Formula & Case & Theory & Remark & Quadrupole coupling C_Q of ¹⁷O [MHz] \\
\hline
low-density a-InGaZnO4 (ρ = 5.24 g/cm³) & O atom (bonded to 2 In and 2 Zn; 3.78 Å from the defect) at an O vacancy holding one H (charge -1; as H on metal; the missing O was bonded to 1 In and 2 Zn; nearest metals In at 1.7 Å, Zn at 1.8 Å, Zn at 1.9 Å, Zn at 2.5 Å and Zn at 3.2 Å) & LAK on r2SCAN geometries & such values missed their lab check; a learned potential made the glass; metals trap two of the electrons, and in HSE06 such forms are almost never as stable as charge +1 & 0.94 \\